Calculated properties

When MoSeS (#187) (at 600 K) is calculated with r2SCAN+rVV10, the κ-weighted median phonon group velocity for transport along the least conductive direction is 1.5 km s⁻¹ and the median phonon scattering time for heat-carrying modes in the direction of poorest heat conduction is 43 ps.

We ran r2SCAN+rVV10 on wurtzite MgTe (P63mc) and found that its rate of change of the top mode's frequency with pressure is 8.5 cm-1/GPa, its Grüneisen parameter of the highest-frequency mode is 1.22, its min. Grüneisen γ (modes ≥ 50 cm-1) is 0.8 and its volumetric elastic modulus is 39 GPa.

When RbZn2(BO3)Cl2 (#155) is calculated with DFT (r2SCAN), the Raman shift of the strongest line is 93 cm-1, the % of total integrated Raman intensity in the dominant peak is 61, the scattering efficiency of the strongest Raman-active phonon is 53 ×10⁻⁹ per cm per sr, the Raman efficiency (total) is 87 ×10⁻⁹ per cm per sr and the mean optical dielectric constant is 2.39.

We ran r2SCAN+rVV10 on LaSe2 (#14) (at 600 K) and found that its lattice thermal conductivity along the a axis within a single 100 nm grain is 1.1 W m⁻¹ K⁻¹, its single-grain lattice thermal conductivity κl (b axis, 100 nm grain) is 1.2 W m⁻¹ K⁻¹ and its intragranular κ_lat along the c axis (grain size 100 nm) is 1.1 W m⁻¹ K⁻¹.